Calculated properties

compound & symmetry & system & theory & remark & initial-state O 1s binding-energy shift from the perfect crystal (one atom 4.1 Å from the defect's centre, the higher in value of 2 sorts there) [eV] \\
\hline
ordered Hf$_{0.5}$Zr$_{0.5}$O$_2$ & Pc & aluminum atom occupying a hafnium lattice site next to a strontium atom occupying a hafnium lattice site (AlHf–SrHf), polar o-phase, (001) planes stacked Hf/Zr/Hf/Zr, q = -3 & DFT (r2SCAN) & such values missed their lab check & -0.63 \\